DFT results

With PET-OMat-S (machine-learned potential), we obtain for V$_{5}$Co [Cmmm] an energy of formation of -0.10 eV/atom.
With r2SCAN+D3(BJ), we obtain for HfSn$_{4}$S$_{8}$Se$_{2}$ [C2/m] (+3% equibiaxial strain in (001), other strain components zero) a computed smallest direct gap of 1.230 eV.